Calculated properties

Q: What does PBE give for a neutral Sn vacancy in PbSn (space group F-43m) (32-atom cell) (remark: doubtful)?
A: The electronic density of states near the Fermi level (within about 0.4 eV) is 0.444 states/eV per atom.

Task: estimate the LDA result for Cl incorporated on the S sublattice (Cl_S) in Pt2SSe3 (space group P3m1) (1 in every 4 substituted).
Answer: electronic density of states near the Fermi level (within about 0.4 eV) 0.311 states/eV per atom

Q: What does PBE give for a neutral vacancy on the N sublattice (V_N) in rocksalt NTi (32-site supercell)?
A: The electronic density of states near the Fermi level (within about 0.4 eV) is 0.413 states/eV per atom.

Task: estimate the PBEsol result for Pt incorporated on the Pd sublattice (Pt_Pd) (next to 3 Li, 1 Na and 8 Pd) in LiNaPd6 (space group C2/m) (4.17% Pt doping, +2% biaxial strain in the (001) plane ({101} in the parent tetragonal cell)).
Answer: electronic density of states near the Fermi level (within about 0.4 eV) 0.985 states/eV per atom